Calculated properties

Task: estimate the HSE06 ΔSCF on r2SCAN geometries result for a Zn atom (neighbours O at 1.85, 1.86 and 2.04 Å; nearest metal Ga at 2.94 Å; 2.52 Å from the defect) at an O vacancy (charge +2; the missing O was bonded to 2 In, 1 Ga and 1 Zn; nearest metals Zn at 2.5 Å, In at 2.5 Å, Ga at 2.7 Å, In at 2.8 Å and Zn at 3.1 Å) in InGaZnO4 (amorphous) (remark: not checked against measurements; a learned potential made the glass; without the cell's charged background, about 0.2 eV higher per unit of positive charge).
Answer: zinc 2p core-level binding energy minus its mean value in the film without defects 0.58 eV